Zr2TiS3H3Br3 in Cm by r2SCAN+D3(BJ) -> lowest zone-center optical phonon frequency (negative if imaginary) 127.7 1/cm
MgSc3Ru2 in P4/mmm by r2SCAN meta-GGA -> lowest zone-center optical phonon frequency (negative if imaginary) 86.30 1/cm